1. amorphous SiO₂ with 4.1 OH/nm², band of the twist of CH2 bonded to C and Si (mixed with the rock of CH3 bonded to C; the lower in wavenumber of 2 such; one mode per cell) at the reacting site after the step O-H* + Si(nPr)(OMe)3 → O-Si(nPr)(OMe)2* + MeOH, 1.5 nm² supercell: r²SCAN+rVV10 (remark: one small patch, and a learned potential made the glass; the product may have lower forms) relative weight of the specified vibration in the band 46 %